Calculated properties

Calculations on triclinic ZnCrSF5 (P1) with r2SCAN+U yield an effective hole mass m_h parallel to [101] of 9.8 m_e and a hole eff. mass (10° from [10−1]) of 14 m_e.